DFT results

TiTaAl6 (P4/mmm) was studied in DFT (r2SCAN), where its heat of formation equals -0.40 eV/atom.
MgZn3O4 (Cm) was studied in DFT (r2SCAN), where its heat of formation equals -1.95 eV/atom.
Sc2MoO6 (P42/mnm) was studied in DFT (r2SCAN), where its heat of formation equals -3.06 eV/atom.
LuV2O6 (P-1) was studied in r2SCAN+U, where its heat of formation equals -2.87 eV/atom.